Q: What does r²SCAN give for YIr4Sn6 [I-42m]?
A: The states at Fermi level with spin-orbit coupling is 0.31 per eV per atom.